r2SCAN+rVV10 gives C<sub>11</sub>H<sub>11</sub>N<sub>5</sub>O<sub>7</sub> (P-1) a C–H nearest-neighbor distance of 1.08 angstrom, an O–N nearest-neighbor distance of 1.22 angstrom, a C–O nearest-neighbor distance of 1.23 angstrom, a C–N nearest-neighbor distance of 1.33 angstrom and a NN C–C separation of 1.36 angstrom.
r²SCAN predicts that NiRuIr (Imm2) has a computed band-gap energy (incl. SOC) of 0.00 eV.